First-principles data

1. clean AlN(101̄0) surface, F atom (bonded to B, and to Al of the surface; one of 2 alike) of intact adsorbed BF3, coverage 1.08 × 10¹⁴ cm⁻²: PBEsol ΔSCF on r²SCAN+rVV10 geometries (remark: not checked against measurements; at best metastable, as a reacted form is lower; a bond of the surface opens) F 1s core-level shift (CLS) from the line of F bound to B in gas-phase BF₃ -2.78 eV
2. uncovered (111) face of aluminum, F atom (in F3S, which has no bond to the surface; bonded to S; F-S 1.68 Å) of reacted SF6 (split into F3S (with no bond to the surface) and 3 × F (on Al)), coverage 0.91 × 10¹⁴ cm⁻²: PBEsol ΔSCF on r²SCAN+rVV10 geometries (remark: not checked against measurements; other products may be lower; a charge-transfer final state, so the main line may lie higher) ΔBE(F 1s) vs. F bonded to S in SF₆(g) (adsorbate-free surface work function Φ added) -6.48 eV
3. α-cristobalite SiO₂(101) slab with 4.9 Si-bound CH₃ per nm² of surface, F atom (bonded to Si of the surface) of reacted ClF3 (split into ClF (with no bond to the surface), CH3F (with CH3 from the slab, with no bond to the surface) and F (on Si)), coverage 0.61 × 10¹⁴ cm⁻²: HSE06 ΔSCF on r²SCAN+rVV10 geometries (remark: not checked against measurements; other products may be lower) F 1s chemical shift referenced to gas-phase ClF₃, mean of 3 F bonded to Cl -1.36 eV
4. 4H-carborundum, nearest-neighbor Ti_Si–Fᵢ pair, 4H polytype, charge +1, on the Si site with 4 C at 1.88 to 1.89 Å, atom: F with 1 C at 1.45 Å and 1 Ti at 1.86 Å, part of the defect: PBEsol ΔSCF on r²SCAN geometries (remark: such values missed their lab check, which had only other elements) F 1s core-level binding energy shift relative to substitutional F on the C site in charge state +1 -0.20 eV
5. pristine (001) facet of m-HfO₂, F atom (bonded to 2 Hf of the surface; F-surface Hf 2.05 to 2.19 Å) of reacted ClF3 (split into ClF (on O) and 2 × F (on Hf)), coverage 0.95 × 10¹⁴ cm⁻²: HSE06 ΔSCF on r²SCAN+rVV10 geometries (remark: not checked against measurements; the surface is metastable, as it has a lower form; other products may be lower) F 1s chemical shift referenced to gas-phase ClF₃, mean of 3 F bonded to Cl -1.96 eV
6. hydroxylated wurtzite ZnO(0001), with 5.6 bridging OH per nm², F atom (bonded to Zn of the surface) of reacted ClF3 (split into ClF2 (on O and Zn) and F (on Zn)), coverage 0.92 per nm²: r²SCAN ΔSCF on r²SCAN+rVV10 geometries (remark: not checked against measurements; the slab has an unscreened polarization field; other products may be lower) F 1s chemical shift referenced to gas-phase ClF₃, mean of 3 F bonded to Cl -6.42 eV, initial-state part of the F 1s BE shift, referenced to F bonded to Cl in gaseous ClF₃, mean over 3 such atoms -4.84 eV, final-state (screening) contribution to the F 1s binding-energy shift relative to F bonded to Cl in gaseous ClF₃, averaged over 3 such atoms -1.58 eV
7. surface-hydroxylated m-ZrO₂(1̄11) (4.5 OH_br/nm²), F atom (bonded to Si; accepting an H bond from O) of intact adsorbed SiF4, coverage 0.75 × 10¹⁴ cm⁻²: PBEsol ΔSCF on r²SCAN+rVV10 geometries (remark: not checked against measurements; a bond of the surface opens) F 1s core-level shift (CLS) from the line of F bound to Si in gas-phase SiF₄ -4.47 eV
8. H–Si(100)(2×1) with one Si–H bond per dimer atom, F atom (bonded to Si of the surface; one of 2 alike) of reacted SF4 (split into F2S (on Si) and 2 × F (on Si)), coverage 0.85 × 10¹⁴ cm⁻²: HSE06 ΔSCF on r²SCAN+rVV10 geometries (remark: not checked against measurements; other products may be lower) F 1s chemical shift referenced to gas-phase SF₄, mean of 4 F bonded to S -3.80 eV
9. clean TiN(100) surface, F atom (in C5H2F5O2; bonded to C, and to Ti of the surface) of reacted hexafluoroacetylacetone (enol) (split into C5H2F5O2 (on Ti) and F (on Ti)), coverage 0.86 × 10¹⁴ cm⁻²: r²SCAN ΔSCF on r²SCAN+rVV10 geometries (remark: not checked against measurements; other products may be lower) core-level F 1s binding-energy shift (relative to F bonded to C in gaseous Hhfac, F-C 1.35 Å, after adding the adsorbate-free surface's work function) -3.64 eV, initial-state part of the F 1s shift (relative to F bonded to C in gaseous Hhfac, F-C 1.35 Å, after adding the adsorbate-free surface's work function) -1.01 eV, final-state (screening) part of the F 1s shift (relative to F bonded to C in gaseous Hhfac, F-C 1.35 Å, after adding the adsorbate-free surface's work function) -2.63 eV
10. clean β-Si₃N₄(0001) surface, F atom (in C4F5; bonded to C; F-C 1.36 Å) of reacted octafluorocyclobutane (split into C4F5 (on N and Si) and 3 × F (on Si)), coverage 0.67 × 10¹⁴ cm⁻²: HSE06 ΔSCF on r²SCAN+rVV10 geometries (remark: not checked against measurements; the surface is metastable, as it has a lower form; other products may be lower) F 1s core-level shift (CLS) from the line of F bound to C in gas-phase C₄F₈ -2.46 eV
11. Al₂O₃(0001) (α phase, clean surface), F atom (in F4W; bonded to W; one of 2 alike) of the adsorbed product of the step WF5* → WF4* + F* (earlier: WF6 dissociates at its bond to F), coverage 0.73 × 10¹⁴ cm⁻²: HSE06 ΔSCF on r²SCAN+rVV10 geometries (remark: not checked against measurements; the product may have lower forms; less sure, as electrons probably drifted into a level that the hole pulls down) F 1s core-level shift (CLS) from the line of F bound to W in gas-phase WF₆ -3.09 eV
12. bare cubic TaN(100), distorted, F atom (in CF2; bonded to C; one of 2 alike) of reacted CF3 (split into CF2 (on Ta) and F (on Ta)), coverage 0.65 per nm²: r²SCAN ΔSCF on r²SCAN+rVV10 geometries (remark: not checked against measurements; the thin slab distorts; the surface is metastable, as it has a lower form; the slab is probably too thin, so it may be 0.4 eV off; other products may be lower) ΔBE(F 1s) vs. F bonded to H in HF(g) (adsorbate-free surface work function Φ added) -5.61 eV, F 1s BE shift, initial-state part (adsorbate-free surface WF added, reference: F bonded to H in gas-phase HF) -1.10 eV, F 1s BE shift due to final-state effects, referenced to F bound to H in HF vapor (WF of the adsorbate-free surface added to the BE) -4.51 eV
13. Ge(100)-(2×1), with one OH and one H on each dimer, and every OH on the same side of the row, F atom (in F5W; bonded to W) of the adsorbed product of the step O-H* + WF6 → O-WF5* + HF, coverage 0.78 per nm²: r²SCAN ΔSCF on r²SCAN+rVV10 geometries (remark: not checked against measurements; the product may have lower forms; less sure, as electrons probably drifted into a level that the hole pulls down) F 1s core-level shift (CLS) from the line of F bound to W in gas-phase WF₆ -3.86 eV, final-state effect on the F 1s core-electron binding energy shift from F bonded to W in gaseous WF₆ -2.02 eV